First-principles data

Calculations on Zn_Al (5-fold site) in Ti2CoCu3Al2 (Pm, #6) (on 1 of 8 sublattice sites) with rev-vdW-DF2 (remark: doubtful: it includes the strain energy of another functional's geometry) yield a substitution energy of 0.55 eV.

Calculations on Cl_S (next to 1 Mo and 2 W) in a sheet of WMoS2Te2 (on 1 of 12 sublattice sites) with PET-OMat-S+D3(BJ) (machine-learned potential) yield a substitution energy of 0.52 eV.

With r²SCAN, we obtain for Cd_Bi in Sc4C2Bi (R-3m, #166) (on 1 of 4 sublattice sites) a substitution energy of 0.67 eV.

Calculations on Cs substituting for Rb in RbI3 (Pnma) (1 in 8) with mBEEF (remark: doubtful: it includes the strain energy of another functional's geometry) yield a substitution energy of -0.20 eV.

Calculations on Fe substituting for Mn in MnPtNi2N (P4/mmm) (1 in 8) with PBEsol (remark: doubtful: it relaxed to a cell whose proportions differ from the given one's by over 8%) yield a substitution energy of 0.48 eV.

With HSE06, we obtain for Pb_Ge in argutite (GeO2) (on 1 of 8 sublattice sites) a substitution energy of 4.14 eV.

With PBEsol, we obtain for In_Pd in LaPt4Pd (P-6m2, #187) (on 1 of 6 sublattice sites) a substitution energy of -0.01 eV.

With r²SCAN, we obtain for Si_As (site 4 of 4) in ordered AlP0.5As0.5 (P1, #1) (on 1 of 8 sublattice sites) a substitution energy of 2.40 eV.

With MS-PBEl, we obtain for Sb_Ir in IrSn (P-3m1, #164) (on 1 of 18 sublattice sites) (remark: doubtful: it includes the strain energy of another functional's geometry) a substitution energy of 1.25 eV.

With PET-OMat-S (machine-learned potential), we obtain for Sb_Se (site 1 of 2) in Mo2VSe2Te4 (P3m1, #156) (on 1 of 8 sublattice sites) (remark: doubtful: it includes the strain energy of another functional's geometry) a substitution energy of 1.59 eV.

With SevenNet-l3i5 (machine-learned potential), we obtain for In_Si in ScPd5Si (P4/mmm, #123) (on 1 of 4 sublattice sites) a substitution energy of 1.96 eV.

Calculations on In_Pd in MgPt5Pd2 (C2/m, #12) (on 1 of 8 sublattice sites) with PET-OMat-S (machine-learned potential) yield a substitution energy of -1.14 eV.